When the N-P pair (interstitial N and P on Ru's site) in Ru (space group P63/mmc) (96-site supercell, 3.50 Å apart, sharing 1 host neighbour, N beside 6 Ru) is calculated with RPBE on rescaled r2SCAN geometries (remark: not checked against measurements; the interaction reaches far, so further shells and periodic images may matter), the binding energy of the complex (positive if association is favoured) is 0.118 eV.